DFT results

PBE gives monoclinic O8Si3Sn (space group C2) a mean electron effective mass of 0.80 electron masses.